{"compound": "nitrogen vacancy near the Si2N2O/Si(001) interface", "system": "0.4 Å into the Si from interface 2, at a site bonded to 3 Si", "method": "TASK", "remark": "one site in one model; one charge is only metastable; the same calculation in HSE06 missed its lab check", "thermodynamic transition level ε(+1/0) relative to the Si valence band maximum [eV]": 1.09}
{"compound": "amorphous InGaZnO4 (cooled at 270 K/ps)", "system": "O atom (neighbours Zn at 1.96 Å (which has 4 O), Zn at 1.98 Å (4 O), In at 2.05 Å (4 O); 2.93 Å from the defect) at an O vacancy (charge +2; the missing O was bonded to 1 In and 2 Zn; nearest metals Zn at 1.9 Å, Zn at 2.3 Å, In at 2.4 Å, Zn at 3.3 Å and In at 3.3 Å), 1 eV broadening, energy scale calibrated to ZnO's measured peak", "method": "LAK with a full core hole on r²SCAN geometries", "remark": "not checked against measurements; a learned potential made the glass", "oxygen K-edge photoabsorption cross section at peak 1 of 5 [Mb]": 0.35, "absolute height of the 2nd of 5 peaks in the oxygen K-edge absorption spectrum [Mb]": 0.79, "O K-edge absorption cross section at the 3rd of 5 peaks [Mb]": 0.67, "oxygen K-edge X-ray absorption cross section at peak 4 of 5 [Mb]": 0.51, "oxygen K-edge X-ray absorption cross section at peak 5 of 5 [Mb]": 0.50}
{"compound": "dissociation of adsorbed SiClF2 into adsorbed SiClF and F on Mo/Si-terminated tetragonal MoSi2(110)", "method": "harmonic transition-state theory on optB88-vdW//rev-vdW-DF2", "remark": "the same calculation in rev-vdW-DF2 missed its lab check on barriers", "200 °C forward rate constant, log10(k/s⁻¹)": 3.9, "300 °C forward rate constant, log10(k/s⁻¹)": 5.5, "400 °C forward rate constant, log10(k/s⁻¹)": 6.6, "log10 of the reverse rate constant in s⁻¹ at 300 °C, per site at unit coverages": 11.5}
{"compound": "alpha-Al2O3", "space_group": "R-3c", "system": "S on O's site, net spin 0 μB at charge +2 and 1 μB at charge +1", "method": "HSE06 hybrid DFT", "remark": "one charge is never the lowest (negative U); a lower electronic state was found; such energies were too low in their lab check", "E_em^vert (e⁻ capture, initial q = +2) [eV]": 2.82, "vertical photoionisation energy for hole release from charge state +2 [eV]": 5.30}
{"compound": "polar orthorhombic (Pca21) ZrO2 with Ba on 6.25% of the cation sites and compensating vacancies on 3.12% of the O sites", "system": "single-domain (111) epitaxial film at -2% in-plane biaxial strain, single Zr30Ba2O62 SQS, 1 ∥ long axis, 3 ∥ polarization defined relative to the fluorite phase", "method": "r2SCAN meta-GGA", "remark": "not checked against measurements", "elastic stiffness coefficient c11 (Voigt notation) [GPa]": 352, "elastic stiffness coefficient c22 (Voigt notation) [GPa]": 316, "elastic stiffness coefficient c33 (Voigt notation) [GPa]": 326, "elastic stiffness coefficient c23 (Voigt notation) [GPa]": 103, "elastic stiffness coefficient c13 (Voigt notation) [GPa]": 111, "elastic stiffness coefficient c12 (Voigt notation) [GPa]": 136}
{"compound": "amorphous multicomponent oxide with In, Ga and Zn cations in a mole ratio of 1:2:1", "system": "O atom (bonded to 1 In, 2 Ga and 1 Zn at 1.85 to 2.49 Å), pristine structure from quench run 3", "method": "LAK on r²SCAN geometries", "remark": "such values missed their lab check; a learned potential made the glass", "C_Q(¹⁷O) [MHz]": 2.06}
{"compound": "stack of 5 WS2 monolayers arranged as AbA BcB AbA CaC AbA", "system": "sites labeled bottom to top, uppercase for anions and lowercase for cations", "method": "r²SCAN+rVV10", "remark": "not checked against measurements", "layer-layer binding energy per vdW interface [meV/Å^2]": 22.31}
{"compound": "an O vacancy with added N near the interface of amorphous Al2O3 on amorphous InGaZnO4", "system": "1.4 Å into the amorphous Al2O3 from interface 2", "method": "TASK", "remark": "one site in one model; one charge is only metastable; the glass itself may hold the carrier; the same calculation in HSE06 missed its lab check", "+1/0 CTL referenced to the VBM of amorphous InGaZnO4 [eV]": -0.45}
{"compound": "alpha-aluminum trifluoride", "system": "nitrogen interstitial (N_i), Δμ_i = 0 for all elements, relative to the elemental phases", "method": "rev-vdW-DF2 with HSE06 band edges", "remark": "a lower state may be missing; not checked against measurements", "midgap formation energy [eV]": 5.54, "favored charge state for the Fermi level at the gap center [e]": 0.00}
{"compound": "uncovered (111) face of iridium", "system": "surface Ir atom (bonded to 9 Ir, and to W of the adsorbate; 0.1 Å above the adsorbate-free surface's top heavy atom) beside reacted WOCl4 (split into Cl3OW (on Ir) and Cl (on Ir)), adsorbed at a surface density of 0.98 × 10¹⁴ per cm²", "method": "RPBE ΔSCF on r²SCAN+rVV10 geometries", "remark": "its lab check passed, but had no case like this; other products may be lower", "Ir 4f7/2 XPS peak position on a Fermi-referenced binding-energy scale calibrated with one measured line [eV]": 60.68, "Ir 4f7/2 CLS relative to the substrate component [eV]": -0.13}
{"compound": "initially bare Cu(100), after adsorbing 23.7 O per nm²", "system": "1.01 nm² cell", "method": "r²SCAN+rVV10", "remark": "a rebuilt layer, which a real surface needn't reach; from a provisional projection; its electronic state is in doubt; r2SCAN+rVV10's magnetism here may be an artefact", "initial-state average ICOHP of the back bonds to Cu left unbroken, for surface Cu that gains 2 added O neighbors [eV]": -0.86, "mean ICOHP of the intact Cu–Cu back bonds after modification, for surface Cu bonded to 2 added O [eV]": -0.58}
{"compound": "alpha-quartz silicon dioxide", "system": "substitutional antimony impurity at the silicon site (SbSi), charge 0, spin 1/2, about C1 symmetry, nucleus: Sb with 4 O at 1.90 to 1.99 Å, part of the defect and with the most spin", "method": "DD-PBE0 on HSE06 geometries", "remark": "the isotropic part lacks core polarization", "isotropic part of the ¹²¹Sb hyperfine tensor [MHz]": 9967, "anisotropic ¹²¹Sb hyperfine constant b (A∥ = a + 2b) [MHz]": 161}
{"compound": "zirconium mononitride (ZrN)", "space_group": "Fm-3m", "system": "random distribution of Al on the Zr sublattice, mean over directions with stationary atoms, defect-to-lattice-site ratio 2.9:100, or 6% of the zirconium positions", "method": "r²SCAN + Kubo-Greenwood on PBEsol geometries", "remark": "not checked against measurements", "residual electrical resistivity [μΩ-cm]": 12.6, "ratio of residual resistivity ρ_0 to defect content [μΩ cm per % of sites]": 4.4}
{"compound": "gas-phase EI fragmentation pathway MoBr2(CO)3 + e⁻ → MoBr(CO)3 + Br⁺ + 2e⁻", "method": "r²SCAN-D4//ωB97X-D3(BJ)", "remark": "not checked against measurements; a ground state's spin is unsure", "thermodynamic energy threshold E_thr at 0 K [eV]": 14.44}
{"compound": "Al(EtCp)Cl adsorbed on Al/Co-terminated CoAl(110)", "method": "rev-vdW-DF2", "remark": "this method missed its lab check", "E_form using solid Al and CH4, HCl and H2 gases as references [eV]": 2.88}
{"compound": "hydrogenated amorphous carbon (a-C:H, 36 at.% H, C96H54 cell)", "system": "one H2O molecule, energetically preferred site in one glass model, centered 2.38 Å from the nearest atom of the unperturbed network, closest approach H–H at 2.19 Å", "method": "r²SCAN on r²SCAN+rVV10 geometries", "remark": "not checked against measurements; the glass is a bond-switching model; for the intact gas, which may also react with the glass", "E(host + dissolved gas) − E(host) − E(free gas) [eV]": -0.35}
{"compound": "bare Co(0001)", "system": "reaction Hacac → C5H7O2* + H* (by C-H scission; Hacac = acetylacetone (enol)), 0.84 nm² cell", "method": "rev-vdW-DF2//r²SCAN+rVV10", "remark": "r2SCAN+rVV10 missed its lab check on barriers", "E_a from the adsorbed state [eV]": 0.34, "E_TS relative to the separated reactants [eV]": -0.67}
{"compound": "oxidative reaction of CH3C(O)OOH with the Ge–Ge linkage of Ge(GeH3)3–GeH3 (a molecular model of germanium) in aqueous medium", "system": "3 additional explicit water molecules, 1 M etchant, single-step oxidation", "method": "ωB97M-V/SMD//B3LYP-D4", "remark": "this method missed its lab check; B3LYP-D4 and ωB97M-V disagree, so the saddle may be misplaced; probably too high, as this functional overestimates saddles with a long O-O bond; ωB97M-V's barriers for Ge and SiGe are far above those from measured etch rates", "Gibbs free energy barrier at 25 °C (largest rise from the reactants or any preceding minimum) [kJ/mol]": 150.0, "log10 of the pseudo-first-order Eyring rate constant per bond in s⁻¹ at 25 °C and 1 mol/L etchant": -13.5, "Eyring log(k_2/M⁻¹ s⁻¹) per bond at 25 °C and infinite dilution": -13.5}
{"compound": "In-Ga-O in the amorphous phase (In:Ga at. ratio 1:1)", "system": "O atom (bonded to 1 In and 2 Ga; to 2 In and 2 Ga without the defect; 2.83 Å from the defect) at an O vacancy (charge 0; the missing O was bonded to 2 In and 1 Ga; nearest metals Ga at 1.5 Å, In at 1.7 Å, In at 2.7 Å, Ga at 3.1 Å and Ga at 3.2 Å)", "method": "r2SCAN meta-GGA", "remark": "such values missed their lab check; a learned potential made the glass", "C_Q(¹⁷O) [MHz]": 4.47, "EFG asymmetry parameter η": 0.09}
{"compound": "a regular O atom near the interface of amorphous Al2O3 on amorphous InGa3Zn2O8", "system": "3.0 Å into the amorphous Al2O3 from interface 1, total charge +1, reaction: O-H → H on another O, sought towards the channel's middle", "method": "HISS + transition-state theory with a kT/h prefactor", "remark": "one path at one site in one model; not checked against measurements", "decadic logarithm of the forward rate constant in 1/s, corrected for zero-point energy, at 125 °C": 5.0, "decadic logarithm of the forward rate constant in 1/s, corrected for zero-point energy, at 400 °C": 8.5, "log10 of the ZPE-corrected reverse rate constant in s⁻¹ at 125 °C": 9.1, "log10 of the ZPE-corrected reverse rate constant in s⁻¹ at 400 °C": 10.9}
{"compound": "amorphous In-Ga-Zn oxide (In:Ga:Zn = 10:1:1)", "system": "O atom (neighbours Ga at 1.88 Å (which has 4 O), In at 2.09 Å (5 O), In at 2.18 Å (5 O), In at 2.58 Å (6 O); 2.48 Å from the defect) at an O vacancy (charge +2; the missing O was bonded to 3 In; nearest metals In at 2.3 Å, In at 2.3 Å, In at 2.5 Å, In at 3.1 Å and In at 3.2 Å)", "method": "LAK on r²SCAN geometries", "remark": "such values missed their lab check; a learned potential made the glass", "C_Q(¹⁷O) [MHz]": 3.10, "EFG asymmetry parameter η": 0.49}
{"compound": "antipolar orthorhombic (Pbca) HfO2 with Ca on 3.12% of the cation sites and compensating vacancies on 1.56% of the O sites", "system": "clamped to the polar phase's (111) plane at +3% biaxial strain, in its own lowest orientation, one quasi-random Hf31CaO63 cell", "method": "r2SCAN meta-GGA", "remark": "not checked against measurements", "calculated energy band gap (counting any defect levels) [eV]": 4.7}
{"compound": "gas-phase reaction Rh(thd)(CO)2 → Rh(CO)2 + thd", "system": "thd: 2,2,6,6-tetramethyl-3,5-heptanedionato", "method": "a collision-limit estimate on r²SCAN-D4//PBE0-D3(BJ)", "remark": "not checked against measurements", "log10(k∞,max/s⁻¹) at 200 °C": -23.9, "log10(k∞,max/s⁻¹) at 300 °C": -15.8, "log10(k∞,max/s⁻¹) at 400 °C": -10.1}
{"compound": "oxygen interstitial (O_i) in amorphous Ga-Zn oxide with Ga:Zn = 1:1", "system": "site forming a peroxide O–O dimer in charge state 0, first O bound to Zn (1.96 Å) and Zn (1.98 Å), second to Ga (1.91 Å) and Zn (2.17 Å)", "method": "HSE06 (relaxed in HSE06)", "remark": "a learned potential made the glass; not checked against measurements, and a related check on crystals missed; the RPA puts such levels lower in energy; one site in one model", "trap depth E_c − E_t (0/-2) [eV]": 1.31}
{"compound": "amorphous Si3N4 with 4.3 NH2 and 4.3 NH per nm²", "system": "reaction N-H* + Ru(EtCp)(NC4H4) → N-Ru(EtCp)* + pyrrole (Ru(EtCp)(NC4H4) = (ethylcyclopentadienyl)(pyrrolyl)ruthenium), 1.16 nm² cell", "method": "rev-vdW-DF2//r²SCAN+rVV10", "remark": "not checked against measurements; its edge-sharing tetrahedra may be unusually reactive; one patch of a glass that a learned potential made; the slab has a lower form", "E(adsorbed products) − E(separated reactants) [eV]": 0.22, "reaction energy from the separated reactants to the separated products [eV]": 1.41, "desorption energy E_des of the gas-phase product [eV]": 1.19}
{"compound": "the gas-phase ion-pair formation e⁻ + InH(NMe2) → In(NMe2)⁺ + H⁻ + e⁻", "method": "r²SCAN-D4//ωB97X-D3(BJ)", "remark": "not checked against measurements", "thermodynamic energy threshold E_thr at 0 K [eV]": 7.28}
{"compound": "*SiClF3 → *SiF3 + *Cl on Mo3Si(110) (Si-terminated)", "method": "harmonic transition-state theory on RPBE//rev-vdW-DF2", "remark": "the reactant is unbound in this method, so this means little", "200 °C forward rate constant, log10(k/s⁻¹)": 4.3, "300 °C forward rate constant, log10(k/s⁻¹)": 5.6, "400 °C forward rate constant, log10(k/s⁻¹)": 6.5}
{"compound": "clean Si0.5Ge0.5(001)-(2×1) surface, pseudomorphically strained to Si (−2.0% strain)", "system": "reaction AsH3(g) → AsH2* + H* (dissociative adsorption) at the two atoms of one dimer (bare Ge and bare Ge), surface supercell of 2.36 nm²", "method": "r²SCAN+rVV10", "remark": "one random arrangement of the alloy", "ZPE shift of the forward reaction barrier, from the adsorbed state [eV]": -0.09, "ZPE correction to the transition state energy, referenced to the separated reactants [eV]": -0.03, "ΔZPE_ads before reaction [eV]": 0.06, "ΔE_ZPE of the product state, referenced to the separated reactants [eV]": 0.05}
{"compound": "bare Rh(111)", "system": "O atom (in C4MoO4; bonded to C; O-C 1.14 Å; one of 2 alike) of reacted Mo(CO)6 (split into C4MoO4 (on Rh) and 2 × CO (on Rh)), coverage 1.01 per nm²", "method": "r²SCAN on r²SCAN+rVV10 geometries", "remark": "other products may be lower", "ground-state Bader charge of O [e]": -1.11, "peak-to-peak variation of the initial-state oxygen 1s shift among like atoms [eV]": 0.27}
{"compound": "Ta2N", "space_group": "P-31m", "system": "O migration by the interstitial mechanism, in the fastest direction, within the (001) plane, under 1 bar each of H2O and H2, as if the solution stayed dilute and no compound formed", "method": "PBEsol + harmonic transition-state theory on rescaled r²SCAN geometries and vibrations", "remark": "not checked against measurements", "log10 permeability in atoms/(m·s) at 100 °C": -8.5, "log10 permeability in atoms/(m·s) at 400 °C": 4.1, "log10 permeability in atoms/(m·s) at 800 °C": 10.1}
{"compound": "3C-SiC", "space_group": "F-43m", "system": "Ta on C's site, charge +3, Ta relaxed off the site, like an interstitial beside a vacancy, no free-carrier scattering, 1e20 defects/cm³", "method": "HSE06 (partly with r²SCAN force constants) + T-matrix and Boltzmann transport", "remark": "the same calculation in r2SCAN missed its lab check on dopants that give free carriers", "mode-averaged phonon scattering rate at 2 THz due solely to defect-induced mass disorder [ns⁻¹]": 3.8, "mode-averaged phonon scattering rate at 3 THz due solely to defect-induced mass disorder [ns⁻¹]": 47, "mode-averaged phonon scattering rate at 4 THz due solely to defect-induced mass disorder [ns⁻¹]": 670, "mode-averaged phonon scattering rate at 6 THz due solely to defect-induced mass disorder [ns⁻¹]": 150, "mode-averaged phonon scattering rate at 8 THz due solely to defect-induced mass disorder [ns⁻¹]": 68, "mode-averaged phonon scattering rate at 12 THz due solely to defect-induced mass disorder [ns⁻¹]": 78}
{"compound": "electron-impact ion-pair formation from gas-phase Ti(SiCl3)Cl3 producing TiCl3⁻ and SiCl3⁺", "method": "PBE0-D3(BJ)//ωB97X-D3(BJ)", "remark": "not checked against measurements", "thermodynamic energy threshold E_thr at 0 K [eV]": 7.60}